## Al5Y (P4/mmm)
BEEF-vdW results
mean atomic volume: 19 A^3/atom

## Rb2ZrI6 (Fm-3m, no. 225)
DFT (PBEsol) results
incompressibility: 12 GPa